DFT results

With WC, we obtain for a sheet of MoZrTaTe6 a total magnetic moment per atom of 0.02 μ_B/atom.
With PBE, we obtain for Ba2FeWO6 in Fm-3m (ε_biax = +2% in the (001) plane, all other strains zero) a total magnetic moment per atom of 0.40 μ_B/atom.